- aqueous [TiF3(H2O)3]⁺ ion, octahedral, spin multiplicity 1: ωB97M-V/SMD//B3LYP-D4 with 12 explicit outer waters total intrinsic atomic orbital charge on the outer waters 0.53 e
- aqueous [Mg(NH2OH)(OH)(H2O)4]⁺ ion, octahedral, singlet, ligand bound by 1 amine N, protonated at O on N; ligand, in any protonation state: hydroxylamine: ωB97M-V/SMD//B3LYP-D4 with 12 explicit outer waters total intrinsic atomic orbital charge on the outer waters 0.23 e
- aqueous [Mn(HO2)(H2O)5]⁺ ion, octahedral, sextet, ligand bound by 1 O, protonated at O; ligand, in any protonation state: peroxide: ωB97M-V/SMD//B3LYP-D4 with 12 explicit outer waters total intrinsic atomic orbital charge on the outer waters 0.23 e
- aqueous [Hf(CH4N2O)(OH)4(H2O)] complex, octahedral, singlet, ligand bound by 1 carbonyl O; ligand, in any protonation state: urea: ωB97M-V/SMD//B3LYP-D4 with 12 explicit outer waters total intrinsic atomic orbital charge on the outer waters -0.05 e
- [In(C2H4NO2)(H2O)4]²⁺ complex in water, octahedral, singlet, ligand bound by 1 amine N and 1 carboxyl O; ligand, in any protonation state: glycinate: ωB97M-V/SMD//B3LYP-D4 with 12 explicit outer waters total intrinsic atomic orbital charge on the outer waters 0.68 e
- aqueous [SnF2(OH)4]²⁻ ion, octahedral, spin multiplicity 1: ωB97M-V/SMD//B3LYP-D4 with 12 explicit outer waters total intrinsic atomic orbital charge on the outer waters -0.63 e
- aqueous [PdCl3(OH)]²⁻ ion, square-planar geometry, singlet state: ωB97M-V/SMD//B3LYP-D4 with 12 explicit outer waters total intrinsic atomic orbital charge on the outer waters -0.45 e
- aqueous [Ta(C6H5O)(OH)4(H2O)] complex, octahedral, singlet, ligand bound by 1 phenolic O; ligand, in any protonation state: phenolate: ωB97M-V/SMD//B3LYP-D4 with 12 explicit outer waters total intrinsic atomic orbital charge on the outer waters 0.17 e
- [In(NH2OH)2(H2O)4]³⁺ dissolved in water, octahedral, singlet, ligand bound by 2 O on N, protonated at amine N ×2; ligand, in any protonation state: hydroxylamine: ωB97M-V/SMD//B3LYP-D4 with 12 explicit outer waters total intrinsic atomic orbital charge on the outer waters 0.78 e
- aqueous [Co(HSO4)(H2O)5]⁺, octahedral, quartet, ligand bound by 1 sulfuryl O, protonated at sulfuryl O; ligand, in any protonation state: sulfate: ωB97M-V/SMD//B3LYP-D4 with 12 explicit outer waters total intrinsic atomic orbital charge on the outer waters 0.49 e
- aqueous [Sr(NH2OH)(H2O)7]²⁺, dodecahedral, singlet, ligand bound by 1 amine N, protonated at O on N; ligand, in any protonation state: hydroxylamine: ωB97M-V/SMD//B3LYP-D4 with 12 explicit outer waters total intrinsic atomic orbital charge on the outer waters 0.43 e
- aqueous [Cu(C2H2N3)(H2O)4]⁺ ion, square pyramidal, doublet, ligand bound by 1 ring N; ligand, in any protonation state: 1,2,3-triazole: ωB97M-V/SMD//B3LYP-D4 with 12 explicit outer waters total intrinsic atomic orbital charge on the outer waters 0.34 e
- aqueous [Ni(C7H5N2)(H2O)5]⁺ ion, octahedral, triplet, ligand bound by 1 ring N; ligand, in any protonation state: benzimidazole: ωB97M-V/SMD//B3LYP-D4 with 12 explicit outer waters total intrinsic atomic orbital charge on the outer waters 0.27 e
- aqueous [Cu(CH4N2O)(H2O)2]⁺ ion, T-shaped, singlet, ligand bound by 1 carbonyl O; ligand, in any protonation state: urea: ωB97M-V/SMD//B3LYP-D4 with 12 explicit outer waters total intrinsic atomic orbital charge on the outer waters 0.26 e
- aqueous [Mn(NH3)5(H2O)]²⁺, octahedral, sextet: ωB97M-V/SMD//B3LYP-D4 with 12 explicit outer waters total intrinsic atomic orbital charge on the outer waters 0.22 e
- [La(C2H4O7P2)(H2O)5]⁻ in aqueous solution, dodecahedral, singlet, ligand bound by 3 phosphoryl O, protonated at alcohol O; ligand, in any protonation state: 1-hydroxyethane-1,1-diphosphonate: ωB97M-V/SMD//B3LYP-D4 with 12 explicit outer waters total intrinsic atomic orbital charge on the outer waters -0.36 e
- aqueous [PbF2(H2O)] complex, trigonal pyramid, spin singlet: ωB97M-V/SMD//B3LYP-D4 with 12 explicit outer waters total intrinsic atomic orbital charge on the outer waters -0.05 e
- aqueous [Ru(C2H6O2)(H2O)4]³⁺, octahedral, doublet, ligand bound by 2 alcohol OH, protonated at coordinated alcohol O ×2; ligand, in any protonation state: ethylene glycol: ωB97M-V/SMD//B3LYP-D4 with 12 explicit outer waters total intrinsic atomic orbital charge on the outer waters 0.93 e
- aqueous [Fe(C2H6O7P2)(H2O)5]⁺, octahedral, sextet, ligand bound by 1 phosphoryl O, protonated at alcohol O and phosphoryl O ×2; ligand, in any protonation state: 1-hydroxyethane-1,1-diphosphonate: ωB97M-V/SMD//B3LYP-D4 with 12 explicit outer waters total intrinsic atomic orbital charge on the outer waters 0.46 e
- aqueous [Y(HO2)3(H2O)3] complex, roughly capped square antiprismatic, singlet, ligand bound by 3 O and 3 OH, protonated at coordinated O ×3; ligand, in any protonation state: peroxide: ωB97M-V/SMD//B3LYP-D4 with 12 explicit outer waters total intrinsic atomic orbital charge on the outer waters 0.04 e
- aqueous [MoF5(OH)]²⁻ ion, octahedral structure, 2S + 1 = 3: ωB97M-V/SMD//B3LYP-D4 with 12 explicit outer waters total intrinsic atomic orbital charge on the outer waters -0.41 e
- aqueous [In(NO3)(OH)(H2O)4]⁺ ion, octahedral, singlet, ligand bound by 1 O; ligand, in any protonation state: nitrate: ωB97M-V/SMD//B3LYP-D4 with 12 explicit outer waters total intrinsic atomic orbital charge on the outer waters 0.41 e
- aqueous [Pd(C5H7O2)(H2O)2]⁺ ion, square planar, singlet, ligand bound by 2 carbonyl O; ligand, in any protonation state: acetylacetonate: ωB97M-V/SMD//B3LYP-D4 with 12 explicit outer waters total intrinsic atomic orbital charge on the outer waters 0.28 e
- aqueous [Hf(C2H4NO2)(OH)3(H2O)2] complex, pentagonal bipyramidal, singlet, ligand bound by 1 O on N and 1 carbonyl O, protonated at amide N; ligand, in any protonation state: acetohydroxamate: ωB97M-V/SMD//B3LYP-D4 with 12 explicit outer waters total intrinsic atomic orbital charge on the outer waters -0.24 e